DFT-PBEsol gives Cd2GeO6Si (R3, rhombohedral) (+2.4% uniaxial strain along [0001], other dimensions held) a static dielectric constant κ of 14.4.
r2SCANh predicts that C2SiTi (P3m1, trigonal) (at 12 GPa) has a theoretical lowest direct bandgap of 2.233 eV.
SevenNet-0 (machine-learned potential) predicts that CuO2Zn (P3m1, trigonal) has an arithmetic mean of the Voigt and Reuss shear moduli of 22.67 GPa, an isotropic Young's modulus in the Voigt–Reuss–Hill (VRH) scheme of 64.09 GPa, an elastic stiffness constant C11 of 160.8 GPa, an elastic stiffness constant C12 of 123.4 GPa, an elastic stiffness constant C13 of 96.69 GPa and an elastic stiffness constant C33 of 157.9 GPa.
DFT (LDA) gives BiO4Re (Cmcm, orthorhombic) a DOS within ~0.4 eV of E_F of 0.234 states/eV per atom.